Computed values

the Σ67 (776)[1-10] symmetric tilt grain boundary in bcc Mo
functional: PBEsol
remark: the same calculation in r2SCAN missed its lab check
E_GB: 2.056 J/m²

Sigma-3 (11 11 -1)/(115)[1-10] asymmetric tilt grain boundary in face-centered cubic Rh
functional: RPBE
remark: the same calculation in r2SCAN missed its lab check
E_GB: 0.845 J/m²